crystal & case & functional & remark & ⟨d(B–N)⟩ over 2 N neighbors of the defect B [Å] & ⟨d(Li–N)⟩ over 3 N neighbors of the defect Li [Å] \\
\hline
AlN & Li substitutional on Al paired with a B substitutional on Al, defect charge -1, C1 point symmetry & RPBE at r2SCAN's lattice & further local modes may be missing & 1.619 & 1.956 \\